Task: estimate the DD-RSH-CAM result for interstitial N in cubic Sc2O3 (Ia-3) (remark: a lower state may be missing; this method missed its lab check on levels).
Answer: luminescence band width at 300 K for capture of a hole by the defect with charge -1 0.89 eV

Task: estimate the transition-state theory with Eckart tunneling on ωB97M-V//ωB97X-D3(BJ) result for the gas-phase reaction CoCp(CO) + Si(OOH)(OSiH3)3 → CoH(OOSi(OSiH3)3)Cp(CO) (second reactant: a molecular model of a hydroperoxide; surface modeled: silica) (remark: not checked against measurements; needs a change of spin, so may be far slower).
Answer: log10 of the singlet-channel reaction efficiency k/k_coll at 100 °C in the high-pressure limit -17.5, log10 of the singlet-channel reaction efficiency k/k_coll at 200 °C in the high-pressure limit -15.7, log10 of the singlet-channel reaction efficiency k/k_coll at 300 °C in the high-pressure limit -14.5 and log10 of the singlet-channel reaction efficiency k/k_coll at 400 °C in the high-pressure limit -13.6

Task: estimate the r2SCAN result for Ta4N5 (I4/m).
Answer: ⟨q_Bader⟩ (Ta) 2.13 e and ⟨q_Bader⟩ (N) -1.70 e

Q: What does r²SCAN+rVV10 give for the Ir(111)/Pca2_1-Hf0.5Zr0.5O2(111)/Ir(111) junction in short circuit (6 cation planes thick, ordered alloy, fcc Ir strained to fit the film, abrupt single-domain model, polarization counted from cubic fluorite, polarized from bottom to top, with one O vacancy in the outermost layer at the top interface, one per 45 Å², neutral cell, planes counted from the interface that the polarization points away from) (remark: not checked against measurements)?
A: The g(EF) for cation layer 1 is 0.050 per eV per cation, the g(EF) for cation layer 2 is 0.0029 per eV per cation, the g(EF) for cation layer 3 is 0.00017 per eV per cation, the g(EF) for cation layer 4 is 0.00025 per eV per cation, the g(EF) for cation layer 5 is 0.0043 per eV per cation and the g(EF) for cation layer 6 is 0.085 per eV per cation.